Simulation summary

## TaSiC2 (space group P3m1, No. 156), point defect As_C (site 3 of 6), 1 in 18
PBEsol results
density of states within about 0.4 eV of the Fermi level: 0.331 states/eV per atom

## PtCuSn2 (space group P-6m2, No. 187)
PBE results
density of states within about 0.4 eV of the Fermi level: 0.365 states/eV per atom

## ordered Si2.5Ge1.5C (space group Cm, No. 8), point defect P_C (site 1 of 2), 1 in 6
optB88-vdW results
density of states within about 0.4 eV of the Fermi level: 0.177 states/eV per atom

## NbVC2 (space group R-3m, No. 166)
r2SCAN results
density of states within about 0.4 eV of the Fermi level: 0.422 states/eV per atom

## AgCuAl6 (space group P4/mmm, No. 123)
LDA results
density of states within about 0.4 eV of the Fermi level: 0.350 states/eV per atom

## RbWN2F (space group P4/mmm, No. 123), point defect C_N, 25% C
LDA results
density of states within about 0.4 eV of the Fermi level: 0.312 states/eV per atom

## AgCuAu2Sn2 (space group Cmcm, No. 63)
WC results
density of states within about 0.4 eV of the Fermi level: 0.340 states/eV per atom

## Mg6GaSb (space group Pmm2, No. 25), point defect Sn_Sb, 1 in 4
PBEsol results
density of states within about 0.4 eV of the Fermi level: 0.441 states/eV per atom

## Re3Ir (space group I4/mmm, No. 139)
r2SCAN results
density of states within about 0.4 eV of the Fermi level: 0.722 states/eV per atom

## TaMoC2 (space group P-6m2)
rev-vdW-DF2 results
density of states within about 0.4 eV of the Fermi level: 0.518 states/eV per atom

## Mo2CB (space group R-3m, No. 166), neutral point defect V_B, 28-atom cell
r2SCAN results
density of states within about 0.4 eV of the Fermi level: 0.475 states/eV per atom

## L12 VPt3, neutral point defect H_i, 32-atom cell
PBEsol results
density of states within about 0.4 eV of the Fermi level: 1.016 states/eV per atom
spin polarisation near the Fermi level: 68.69 %
net spin moment of the cell: 10.6 μB
largest spin moment on one atom: 1.547 μB